Crystal  Case  Method  Remark  Mean Cl-Zn ICOHP (added Cl bonded to 2 Zn) [eV]  Mean Cl-Zn bond order ICOBI (added Cl bonded to 2 Zn)
wurtzite ZnO(101̄0) (initially clean) at a coverage of 3.0 HCl/nm²  1.34 nm² cell  r²SCAN+rVV10  from a provisional projection  -1.57  0.25